DFT results

With r2SCAN+rVV10, we obtain for the reaction Ge-Se + H2O → Ge-OH + H-Se of one molecule with one Ge-Se bond in vitreous GeSe<sub>2</sub> (in the product structure for one 2.41 Å bond of the attacked GeSe4 unit, selected for low transition-state energy, the leaving Se bridging 2 Ge at an angle of 108°) (remark: a learned potential made the glass) a Bader charge on the attacked Ge atom of 1.33 e, a net atomic charge of the leaving Se from Bader analysis of -0.26 e, an AIM charge on the oxygen atom from the reactant molecule of -1.24 e and a net Bader charge on the transferring H of 0.07 e.